At the LDA level, a (110) film of CuGaTe2 (about 8 Å thick) shows an electron affinity of 3.99 eV.